Computed values

amorphous SiO2 with 4.1 OH per nm², etch step (*O)2SiF2 + FNO(g) → (*O)SiF3 + *ONO (FNO breaking the Si-O back bond; once the site has reacted with 1 HF), at the Si that starts bonded to F at 1.57, F at 1.58, O at 1.60 and O at 1.61 Å, whose 1.61 Å bond breaks, 1.45 nm² cell | transition-state theory on rev-vdW-DF2//r2SCAN+rVV10 (remark: r2SCAN+rVV10 missed its lab check on barriers; a lower path may exist; one patch of a glass that a learned potential made; one site of one small amorphous model; the surface is metastable, as it has a lower form) | log10(r/s⁻¹) for barrier crossing per vacant site from the gas at 1 Torr and 25 °C 0.0 | log10(r/s⁻¹) for barrier crossing per vacant site from the gas at 1 Torr and 250 °C 0.6 | log10(r/s⁻¹) for barrier crossing per vacant site from the gas at 1 Torr and 600 °C 1.1 | log10(k/s⁻¹) for barrier crossing from the adsorbed state at 25 °C 3.1 | log10(k/s⁻¹) for barrier crossing from the adsorbed state at 250 °C 6.6 | log10(k/s⁻¹) for barrier crossing from the adsorbed state at 600 °C 8.5
Si(110) surface with each topmost Si atom bonded to one H atom, etch step (*Si)(*SiH)2SiH + H2O(g) → (*Si)(*SiH)SiH(OH) + *SiH2 (H2O breaking the Si-Si chain bond), 1.25 nm² slab model | transition-state theory on r2SCAN+rVV10 (remark: this method missed its lab check on barriers) | log10(r/s⁻¹) for barrier crossing per vacant site from the gas at 1 Torr and 25 °C -25.2 | log10(r/s⁻¹) for barrier crossing per vacant site from the gas at 1 Torr and 250 °C -13.3 | log10(r/s⁻¹) for barrier crossing per vacant site from the gas at 1 Torr and 600 °C -6.9 | log10(k/s⁻¹) for barrier crossing from the adsorbed state at 25 °C -19.1